First-principles data

Q: What does DFT (r2SCAN) give for C15 SrPd2?
A: The electron-phonon resistivity at 300 K is 19 micro-ohm cm.

Q: What does DFT (r2SCAN) give for LaGa2 (space group #191)?
A: The electron-phonon resistivity at 300 K is 53 micro-ohm cm.